Calculations on neutral V_Ge (4-fold site) in HfGe4SiN8 (No. 160) (vs. pure elements, 28 atoms/cell) with GGA-PBEsol yield an energy of formation of 8.3 eV.

Calculations on neutral Al_Cu in Ni3CuAl4 (No. 229) (vs. pure elements, 32 atoms/cell) with MACE-MPA-0 (machine-learned potential) yield an energy of formation of 1.3 eV.

With LDA, we obtain for neutral V_H (site 1 of 2) in CaP2O4H4 (No. 15) (vs. pure elements, 66 atoms/cell) (remark: doubtful: it includes the strain energy of another functional's geometry) an energy of formation of 1.7 eV.

Calculations on neutral V_K (18-fold site) in K3Cu3As2 (No. 166) (vs. pure elements, 32 atoms/cell) with LDA (remark: doubtful: it includes the strain energy of another functional's geometry) yield an energy of formation of 1.7 eV.

Calculations on neutral V_Sr (12-fold site) in Sr6RhGa2 (No. 157) (vs. pure elements, 27 atoms/cell) with GGA-PBEsol yield an energy of formation of 1.3 eV.

Calculations on a neutral Au vacancy in CaAuZn2Ge (I4mm) (25-atom cell, from the pure elements) with r²SCAN yield an energy of formation of 1.8 eV.

Calculations on a neutral O interstitial in ScZr2InN (P4/mmm) (30-atom cell, from the pure elements) with OFR2 (remark: doubtful: it includes the strain energy of another functional's geometry) yield an energy of formation of -4.1 eV.

With r²SCAN, we obtain for neutral V_O (site 3 of 3) in HfGe3O8 (No. 12) (vs. pure elements, 36 atoms/cell) an energy of formation of 5.1 eV.

With LDA, we obtain for neutral V_Pd (site 2 of 3) in Pd5AuAl6 (No. 10) (vs. pure elements, 24 atoms/cell) (remark: doubtful: it includes the strain energy of another functional's geometry) an energy of formation of 2.0 eV.

Calculations on neutral V_Ba (9-fold site) in Ba2AlTe4 (No. 11) (vs. pure elements, 28 atoms/cell) with r²SCAN (remark: doubtful) yield an energy of formation of 5.8 eV.

With HSE, we obtain for neutral vanadium on the P site (9-fold site) in HfV6P4 (No. 187) (vs. pure elements, 33 atoms/cell) (remark: doubtful: it includes the strain energy of another functional's geometry) an energy of formation of 4.5 eV.

With r2SCAN+SOC, we obtain for neutral H_i in IrAl5 (No. 140) (24-atom supercell, Ir-rich conditions) an energy of formation of 0.1 eV.

With r2SCAN+D3(BJ), we obtain for neutral Cu_Y (next to 2 Cu and 5 Pd) in Y4Pd3Cu (No. 25) (vs. pure elements, 32 atoms/cell) an energy of formation of 2.3 eV.

With HSE06+D3(BJ), we obtain for neutral V_Te (next to 3 Ta) in ZrTaS2Te2 (No. 156) (vs. pure elements, 24 atoms/cell) (remark: doubtful: it includes the strain energy of another functional's geometry) an energy of formation of 1.9 eV.

Calculations on a neutral Ta vacancy (6-fold site) in KTaO3 (C2/c) (40-atom cell, from the pure elements) with r²SCAN yield an energy of formation of 13.2 eV.

Calculations on neutral V_Hf (site 2 of 2) in Hf3ZrNb2N6 (No. 187) (vs. pure elements, 48 atoms/cell) with PET-MAD-S 1.6 (machine-learned potential) yield an energy of formation of 3.3 eV.